Simulation summary

Formula	Space group	System	Functional	Remark	Result
Rb2NaP	P6_3/mmc	-	rSCAN	-	calculated lowest direct band-gap energy E_dir 0.587 eV
Li3Ga	Fm-3m	constrained to the Li3Au lattice	r²SCAN	doubtful: two programs disagree under PBEsol	intrinsic resistivity at 300 K 13.2 uOhm cm